We ran r2SCAN ΔSCF on r2SCAN+rVV10 geometries on a surface Ti atom (bonded to 5 N, and to W of the adsorbate; level with the adsorbate-free surface's top heavy atom) beside the adsorbed product of the step W(CO)6 → W(CO)5* + CO* on clean TiN(100) surface (coverage 0.86 per nm²) (remark: its lab check passed, but had no case like this; the program warned about the relaxation's electronic state; its calibration, in a metal, may not carry over; the product may have lower forms) and found that its BE(Ti 2p3/2) relative to the Fermi edge with single-line experimental calibration is 455.02 eV.
We ran DD-RSH-CAM on Ca on the Hf site in tetragonal HfO$_2$ and found that its (0/-2) thermodynamic transition level above the valence band edge is 2.24 eV and its (0/-2) thermodynamic transition level below the conduction band edge is 5.11 eV.
We ran r2SCAN+rVV10 on a single W atom adsorbed on the Au(111) surface at a biaxial tensile strain of 1.5% (remark: the adatom is metastable, as it's lower once it enters or rearranges the surface) and found that its place-exchange energy with a surface atom is -1.915 eV.
We ran HSE06 on B on the Si site adjacent to a Si-on-Hf antisite in hafnon (HfO$_4$Si) (charge -2, spin 1/2, about Cs symmetry, nucleus: O with 2 Si at 1.63 to 1.80 Å and 1 Hf at 2.38 Å, 1.8 Å from the atom with the most spin) and found that its ¹⁷O isotropic hyperfine coupling constant is -109 MHz, its ¹⁷O dipolar hyperfine coupling T (A∥ = a$_{iso}$ + 2T) is -7.08 MHz, its ¹⁷O quadrupole coupling constant is -4.39 MHz, its η is 0.89, its site spin magnetisation (Voronoi-cell integration) is 0.053 electrons and its integrated s spin density inside the atomic PAW sphere is 0.012 electrons.
When S on the C site adjacent to a vacancy on the Si sublattice in 4H-CSi (4H polytype, charge 0, spin 1, on the hexagonal site of C and the hexagonal site of Si, about Cs symmetry, nucleus: C with 3 Si at 1.83 Å, with the most spin, mean of 2 alike) is calculated with r2SCAN on HSE06 geometries, the site spin magnetisation (Voronoi-cell integration) is 0.559 electrons.
We ran r²SCAN on Pt on Ir's site in amorphous Ir45Ta55 (mean over sites) (remark: this method missed its lab check; a learned potential made the glass; only 2 sites gave a value; sites were chosen for an easy hop of the host's atom) and found that its excess activation energy of vacancy-mediated hopping over Ir's own (hop barrier difference less vacancy binding) is -0.16 eV.
We ran r²SCAN on O on As's site next to interstitial H in zinc-blende GaAs (space group F-43m) (charge +2, Cs symmetry, local vibrational mode: the 4th highest of 5) and found that its kinetic energy distribution (KED) fraction for the O atom in the defect is 0.85, its fractional contribution to the mode kinetic energy from a Ga neighbour 2.05 Å away from the O of the defect is 0.04, its kinetic energy distribution (KED) fraction for the H atom in the defect is 0.03, its fractional contribution to the mode kinetic energy from a Ga neighbour 2.06 Å away from the O of the defect is 0.03 and its tilt of the defect O atom's oscillation direction away from ⟨110⟩ is 1 °.
We ran harmonic transition-state theory on r2SCAN+rVV10//rev-vdW-DF2 on Cl loss from SiHCl$_3$* to form SiHCl$_2$* and Cl* on the Si-terminated (111) facet of C54-type TiSi$_2$ already bearing 13.2 F adatoms per nm² (1.36 nm² cell) (remark: the same calculation in rev-vdW-DF2 missed its lab check on clean surfaces' barriers; the surface itself rearranges; counts from the reactant's rearranged layer; the search may have missed a lower arrangement of the layer; may include a further rebuilding of the surface; the layer is metastable; may be too fast, as any rise to the separated fragments isn't counted; further bonds break past the saddle) and found that its log10 of the unblocked reaction probability per gas-surface encounter at 300 °C (no blocking by the layer) is -24.9.
We ran LAK on r2SCAN geometries on a Zn atom (bonded to 5 O at 1.99 to 2.22 Å) in amorphous InZnO_x (In/Zn = 1/2) (defect-free, quenched sample 3) (remark: such values missed their lab check; a learned potential made the glass; the sign means little, as η is near 1) and found that its electric quadrupole interaction constant C_Q(⁶⁷Zn) is -17.1 MHz.
When Si–C scission (cluster: Si(OH)$_3$-CH$_3$, model for: low-k OSG, etchant: aq. HF$_2$⁻) (4 further explicit waters, etchant at 1 mol/L, associative path) is calculated with ωB97M-V/SMD//B3LYP-D4 (remark: this method missed its lab check), the Gibbs free energy barrier at 25 °C (largest rise from the reactants or any preceding minimum) is 153.1 kJ mol⁻¹, the log10 k (Eyring, per bond, k in s⁻¹, 25 °C, 1 M etchant) is -14.0 and the Eyring log(k$_2$/M⁻¹ s⁻¹) per bond at 25 °C and infinite dilution is -14.0.
When a Sn atom (in C6H18N3Sn; bonded to 3 N, and to O of the surface) of the adsorbed product of the step O-H* + Sn(NMe2)4 → O-Sn(NMe2)3* + HNMe2 on hydroxylated bixbyite In2O3(111), with 3.4 bridging OH per nm² (coverage 0.56 per nm²) is calculated with r2SCAN+rVV10 (remark: the product may have lower forms), the shortest Sn–N bond length is 2.03 Å, the longest Sn–N bond is 2.11 Å, the r(Sn_ads–O_surf) is 1.92 Å and the vertical offset Δz from the highest non-H atom of the pre-adsorption surface is 1.6 Å.
When an O atom (bonded to 2 In and 2 Ga; 3.32 Å from the defect) at interstitial H (charge +1; as a hydroxyl; nearest metals Ga at 2.3 Å, In at 2.7 Å, Ga at 3.1 Å, In at 3.3 Å and Ga at 3.3 Å) in amorphous In-Ga oxide (In:Ga = 1:2) is calculated with HSE06 on r2SCAN geometries (remark: such values missed their lab check; a learned potential made the glass), the ¹⁷O quadrupolar coupling constant C_Q is 1.62 MHz.
We ran harmonic transition-state theory on RPBE//rev-vdW-DF2 on the reaction cyclo[CH2CH2CHCHCH2CHCHCH]* → cyclo[CH2CHCHCH2CHCHCHCH]* + H* on Rh(100) and found that its log10 k$_f$(200 °C) in s⁻¹ is 9.5, its log10 k$_f$(300 °C) in s⁻¹ is 10.0, its log10 k$_f$(400 °C) in s⁻¹ is 10.3 and its lg(k$_{rev}$/s⁻¹) at 300 °C, site-normalised, unit coverages is 5.3.
We ran r2SCAN+rVV10 on the ligand transfer O* + TiF4 → O-TiF3* + F*, which hands F to a top Ga atom (originally bonded to 3 O) on bare β-Ga2O3(010) (1.37 nm² cell) (remark: the saddle may be that of another motion; the surface is metastable, as it has a lower form) and found that its zero-point energy contribution to the activation energy from the adsorbed state is -0.01 eV and its ΔZPE‡ (separated reactants → TS) is 0.05 eV.
We ran r²SCAN on diffusion of the interstitial C along the Σ3 (112)[1-10] symmetric tilt grain boundary in fluorite CoSi2 (remark: not checked against measurements; some host atoms leave their sites in the lowest form) and found that its ΔE$_m$ ([1-10]) is 1.12 eV and its ΔE$_m$ ([11-1]) is 1.79 eV.
We ran ωB97M-V/C-PCM//B3LYP-D4 on Al-P bond breaking by HCl(aq) in AlP modeled as an Al(OH)$_2$(H$_2$O)-PH$_2$ cluster (3 further explicit waters, etchant at 1 mol/L, its parts already together, a path on which the metal first binds the new group) (remark: this method missed its lab check; the metal has fewer neighbors than in many solids, so may react far more easily than its film; the metal may hold too few waters; ωB97M-V's barriers on metals are below measured ones) and found that its Gibbs free energy barrier at 25 °C (largest rise from the reactants or any preceding minimum) is 43.9 kJ mol⁻¹ and its log10(k$_{Eyring}$/s⁻¹) per bond at 25 °C with 1 mol/L pre-associated etchant is 5.1.
We ran ωB97M-V//r2SCAN+rVV10 on the ligand transfer F* + AlCl(CH3)2 → Cl* + AlF(CH3)2, which hands Cl to the added Zr atom (originally bonded to 6 F) on β-phase ZrF$_4$(100) with a single added ZrF$_4$ unit (1.54 nm² cell) (remark: not checked against measurements) and found that its adsorption energy of the unreacted molecule (negative = exothermic) is -1.59 eV, its energy of reaction between the separated reactants and the separated products is 0.17 eV, its ΔE$_{rxn}$ (separated reactants → adsorbed products, before desorption) is -1.84 eV and its energy change on desorption of the gaseous product is 2.02 eV.
When the sublimation Cr2(C11H19N2)4(s) → Cr2(C11H19N2)4(g) (C11H19N2 has SMILES CC(C)(C)c1cc(C(C)(C)C)[n-]n1) (molecular crystal, space group P2/c, 4 formula units per primitive cell) is calculated with r2SCAN-D4//rev-vdW-DF2 (remark: the same calculation in rev-vdW-DF2 missed its lab check on differences between like compounds; the crystal's bond lengths may be wrong, to judge by measurements), the electronic sublimation energy (no vibrational corrections) is 168.6 kJ mol⁻¹, the molar enthalpy of sublimation at T = 298 K, taken as the electronic sublimation energy minus 2RT is 163.6 kJ mol⁻¹ and the DFT-D4 dispersion term in the electronic sublimation energy is 127.6 kJ mol⁻¹.
We ran binary-encounter-Bethe (BEB) theory on G0W0 levels//ωB97X-D3(BJ) on gaseous CrO2(NEtMe)2 (name: bis(ethylmethylamido)dioxochromium) (remark: not checked against measurements) and found that its total electron impact ionisation cross-section at 70 eV is 29.0 Å², its total electron impact ionisation cross-section at 100 eV is 28.8 Å², its total electron impact ionisation cross-section at 200 eV is 23.6 Å², its total electron impact ionisation cross-section at 500 eV is 14.2 Å² and its total electron impact ionisation cross-section at 1000 eV is 8.68 Å².
We ran RPBE//rev-vdW-DF2 on the reaction MoH2Cp2* → MoH2(cyclo[CCHCHCHCH])(Cp)* + H* on Mo(321) precovered with 10.8 O per nm² (1.67 nm² cell) (remark: the barrier may be too low, as DFT didn't follow the whole path; the path may rise further; only an estimate, as no saddle converged) and found that its transition-state energy relative to the gas-phase reactant is 1.41 eV.
When an O atom (bonded to 1 H at 0.97 Å and 2 Al at 1.81 to 1.89 Å; bonded to the added H; 3.1 Å into the amorphous Al2O3 from the interface at the Ga face (0001) of GaN) at an O vacancy with added H (charge +3; 2.7 Å into the amorphous Al2O3 from the interface at the Ga face (0001) of GaN) in a stack of GaN(0001) with an overlayer of Al$_2$O$_3$ is calculated with HSE06 ΔSCF (remark: atoms' shifts narrowly missed their lab check; one small model of the interface; the glass has partly ordered; includes a wider rearrangement of the stack; atoms move off their sites; the passivant doesn't stay bonded at the defect), the O 1s CLS vs. mean BE inside defect-free a-Al$_2$O$_3$ is 3.33 eV.
We ran DD-PBE0 on HSE06 geometries on B on the Al site adjacent to Si on the Al site in wurtzite AlN (space group P6$_3$mc) (charge 0, spin 1/2, about C1 symmetry, nucleus: Al with 4 N at 1.88 to 1.94 Å and 1 B at 2.46 Å, 2.46 Å from the atom with the most spin) and found that its ²⁷Al quadrupolar coupling constant is -2.09 MHz and its site spin magnetisation (Voronoi-cell integration) is 0.072 electrons.
We ran r2SCAN+rVV10//rev-vdW-DF2 on the bond scission of adsorbed CH$_3$CCHCCH that gives CH$_3$CCHC* and CH* on the Al-terminated (10-11) surface of Ni$_2$Al$_3$ (remark: not checked against measurements) and found that its ΔE$_r$ (each adsorbed species calculated separately) is -1.19 eV.
When a substitutional Al dopant adjacent to the O interstitial in alpha-Ge (at the measured lattice, charge -1, Cs symmetry, local vibrational mode: the highest of 4, shared by the defect's Al and O) is calculated with r²SCAN, the harmonic frequency ω is 953 cm^-1, the harmonic wavenumber for a supercell of 64 lattice sites with single-k-point sampling is 955 cm^-1 and the ¹⁸O-labelled mode wavenumber in the harmonic approximation (label replacing the ¹⁶O of the defect) is 909 cm^-1.